r²SCAN+D3(BJ) run on triclinic C23H25NO4 in P-1, at a pressure of 2 GPa (remark: without LO-TO splitting) finished: highest Γ-point phonon frequency = 3257 1/cm